According to AM05, intermetallic HfZrAl (Pm) (remark: doubtful: it includes the strain energy of another functional's geometry) has a mixing energy relative to Zr2Al and Hf2Al in the P-62m structure of 10.14 meV/atom.